{"compound": "Li2SrI4", "space_group": "Cmmm", "system": "(021) surface", "method": "r²SCAN+rVV10", "remark": "perhaps lowered by a distortion", "surface energy σ [J/m^2]": 0.25}
{"compound": "alpha-Si3N4", "space_group": "P31c", "system": "substitutional Mg impurity at the Si site (Mg_Si)", "method": "r²SCAN, against HSE06's band edges", "deepest defect level measured from the nearest band edge [eV]": 1.91, "defect PL peak position [eV]": 3.41, "classical carrier capture barrier ΔE_b [eV]": 3.55}
{"compound": "Al2SiTe", "space_group": "I-42d", "system": "neutral Te vacancy (V_Te)", "method": "r²SCAN+rVV10", "change in net magnetic moment per vacancy [μ_B]": 0.00}
{"compound": "stillwellite-type BaBAsO5", "method": "TASK", "calculated difference between the minimum direct gap and the fundamental gap with the TASK functional [eV]": 0.00}
{"compound": "K2CoO2", "space_group": "P2_1/c", "method": "r2SCAN meta-GGA", "calculated band gap [eV]": 1.80}
{"compound": "Cs2Te", "space_group": "Pnma", "method": "G0W0@r²SCAN (with r²SCAN's spin-orbit coupling added)", "calculated lowest direct energy gap at the G0W0 level including spin–orbit interaction [eV]": 3.41, "calculated minimum direct gap minus fundamental gap from G0W0 with spin-orbit coupling [eV]": 0.00}
{"compound": "η-Nb3Cr3C", "system": "compare: mixture", "method": "DFT (PBEsol)", "PBEsol equilibrium volume [A^3/atom]": 13.30, "energy of formation ΔE_f (GGA-PBEsol) [eV atom⁻¹]": -0.220}
{"compound": "CaSn4Te5", "space_group": "R-3m", "method": "r²SCAN+rVV10", "magnetic moment [μB per atom]": 0.00}